DFT results

[PBEsol+D3] orthorhombic Ga₃AlP₄ (#38), -2% isotropic strain within the (001) plane: electron effective mass m* = 0.39 m_0
[DFT-PBEsol] tetragonal Na₂Zn₂CSe (#99), under uniaxial strain of +1.2% in the [001] direction: electron effective mass m* = 0.12 m_0
[DFT-PBE] tetragonal BaSrZr₂O₆ (#123), -1.6% isotropic strain within the (110) plane: electron effective mass m* = 0.49 m_0
[DFT-r2SCAN] TiRuO3 (R3c), at 5 GPa: electron effective mass m* = 1.34 m_0
[r2SCAN+rVV10] MgGe3Zn2O6 (P3m1), on the lattice of MgSn3Zn2O6: electron effective mass m* = 0.50 m_0
[DFT (LDA)] Pb2ZrTiO6 (Pmm2), +1.12% shear strain between [100] and [001] (remark: doubtful): electron effective mass m* = 0.87 m_0
[DFT-PBEsol] Cs2SiSe3 (C2/m), +1.8% shear strain between [001] and [010]: electron effective mass m* = 1.20 m_0
[GFN1-xTB (tight binding)] trigonal W₃MoS₄Se₄ (#156), under uniaxial strain of +1.2% in the [11̄00] direction (remark: doubtful): electron effective mass m* = 0.98 m_0
[DFT-PBE] HfZrGe2O8 (I-4), -0.8% biaxial strain in the (001) plane: electron effective mass m* = 0.77 m_0
[RPBE] MgCdZn3Se5 (R3m), on the lattice of MgCdZn3S5: electron effective mass m* = 0.15 m_0
[DFT-PBEsol] InGaAl2O6 (Cm): electron effective mass m* = 0.29 m_0
[DFT-PBE] HfTi3C4 (P-43m): electron effective mass m* = 0.53 m_0
[PBE+D3(BJ)] monoclinic Ga₈Te₃Se₃S₂ (#8): electron effective mass m* = 0.14 m_0
[DFT-PBEsol] tetragonal BaSr₂Sn₃O₉ (#123), -1.5% isotropic strain within the (001) plane: electron effective mass m* = 0.20 m_0
[vdW-DF2] orthorhombic Li₃AgAuCl₅ (#44): electron effective mass m* = 0.57 m_0
[mBJ] low quartz (silica): electron effective mass m* = 0.57 m_0 [expt.: SiO2 (amorphous): electron mass 0.5 m_e (film, tunnelling effective mass, thermally grown thin oxide, Fowler-Nordheim tunnelling)]